HSE06 on r2SCAN geometries gives an O atom (bonded to 2 In and 1 Zn; 3.49 Å from the defect) at interstitial H (charge -1; as a hydroxyl; nearest metals In at 2.7 Å, In at 2.8 Å, Ga at 3.2 Å, In at 3.5 Å and Zn at 3.5 Å) in amorphous phase of InGaZnO4 (270 K/ps quench) (remark: such values missed their lab check; a learned potential made the glass; it may ionize in a larger cell; metals trap two of the electrons, and in HSE06 such forms are almost never as stable as charge +1) a C_Q(¹⁷O) of -5.46 MHz. transition-state theory on optB88-vdW//r2SCAN+rVV10 predicts that the reaction O-H* + Ru(tmm)(CO)3 → O-Ru(CO)3(tmm·H)* (Ru(tmm)(CO)3 = tricarbonyl(trimethylenemethane)ruthenium) at a full inhibitor layer of (dimethylamino)trimethylsilane (bound by SiMe3(NMe2) + H* → SiC3H9* + C2H7N; 0.7 per nm²) on methylated a-SiO2 (SiOCH model) with 2.8 Si-CH3 and 1.4 OH per nm² (lateral cell area 1.45 nm², under 10 Pa of gas) (remark: not checked against measurements; one patch of a glass that a learned potential made; the slab may have a lower form; with estimated vibrations) has a lg(k/s⁻¹) for the reaction starting from the adsorbed state, 250 °C of -3.6.